{"formula": "YReB4", "sg": "Cmmm", "xc": "r²SCAN", "density [g/cc]": 8.51, "cohesive energy Ec [eV/atom]": 6.67, "density of states at the Fermi level [per eV per atom]": 0.302}
{"formula": "monoclinic NbNBr2", "sg": "P21/m, no. 11", "xc": "r2SCAN+rVV10", "density [g/cc]": 4.79, "cohesive energy Ec [eV/atom]": 4.67}
{"formula": "cubic Th2RhAu intermetallic", "sg": "Fm-3m, no. 225", "xc": "r²SCAN", "density [g/cc]": 13.15, "signed distance to the hull of all other phases (positive above) [meV per atom]": 233, "cohesive energy Ec [eV/atom]": 5.79, "density of states at the Fermi level [per eV per atom]": 0.95}
{"formula": "Er2PdSn6", "sg": "Cmmm", "xc": "r²SCAN", "density [g/cc]": 8.65, "density of states at the Fermi level [per eV per atom]": 0.317}
{"formula": "tetragonal SrLaN3 (strontium lanthanum nitride)", "sg": "P4/mmm, no. 123", "xc": "r²SCAN", "density [g/cc]": 5.22, "cohesive energy Ec [eV/atom]": 4.90, "density of states at the Fermi level [per eV per atom]": 0.304}
{"formula": "Ga2ZrCl6", "sg": "Fm-3m", "xc": "r2SCAN+D4", "density [g/cc]": 3.12, "signed distance to the hull of all other phases (positive above) [meV per atom]": 71}
{"formula": "YPtAl", "sg": "Pnma", "xc": "r²SCAN", "density [g/cc]": 8.78, "signed distance to the hull of all other phases (positive above) [meV per atom]": -71, "cohesive energy Ec [eV/atom]": 5.71, "density of states at the Fermi level [per eV per atom]": 0.47}
{"formula": "triclinic Sb3AsO6", "sg": "P-1, no. 2", "xc": "r²SCAN", "density [g/cc]": 4.95, "signed distance to the hull of all other phases (positive above) [meV per atom]": 17, "cohesive energy Ec [eV/atom]": 4.12}